Simulation summary

* GaOF in No. 92: TASK calculated direct–fundamental bandgap difference (TASK) 0.00 eV